Calculated properties

Q: What does r2SCAN on r2SCAN+rVV10 geometries give for the (10-10) 180° domain wall in wurtzite Al0.741Sc0.130Y0.130N (IDB*-type inversion domain wall (zigzag), one random occupation of a 216-site cell) (remark: not checked against measurements)?
A: The domain wall formation energy (DWE) is 151 mJ/m² and the average activation energy per unit wall area for moving a flat domain wall by one step is 388 mJ/m².